Computed values

Task: estimate the rev-vdW-DF2//r2SCAN+rVV10 result for the etch step *Zn + *SH + HF(g) + H2O(g) → *Zn-F + H2O(g) + H2S(g) (HF turning SH into H2S, with H2O as the proton's relay) on (110) surface of zinc-blende ZnS with a H2S coverage of one per top Zn, one third of it dissociated into SH and H (A = 1.22 nm² per surface cell) (remark: not checked against measurements; the product is barely a minimum; the reference surface relaxed to a lower form).
Answer: reaction energy to the adsorbed products, referenced to the separated reactants, excluding desorption -0.02 eV

Q: What does rev-vdW-DF2 give for Cl loss from SiClN(C(CH3)(NCH(CH3)2))(CH(CH3)2)* to give SiN(C(CH3)(NCH(CH3)2))(CH(CH3)2)* + Cl* on CoSi2(110) (Co/Si-terminated) (remark: not checked against measurements)?
A: The reaction energy for separately adsorbed reactants and products is -0.55 eV.

Q: What does optB88-vdW//rev-vdW-DF2 give for the Ru(CH3)F4* + H* → RuF4* + CH4* step on the (110) surface of RuAl with mixed Al/Ru termination (remark: this method puts whole depositions too far uphill)?
A: The reaction energy for separately adsorbed reactants and products is -0.32 eV.

Task: estimate the RPBE//rev-vdW-DF2 result for dissociation of adsorbed SiH3Cl into SiH3* and Cl* on the Co/Si-terminated (100) surface of CoSi at an EtCp precoverage of 1.9 nm⁻² (lateral cell area: 1.56 nm²) (remark: not checked against measurements; it may split as it lands).
Answer: reaction energy for separately adsorbed reactants and products -0.17 eV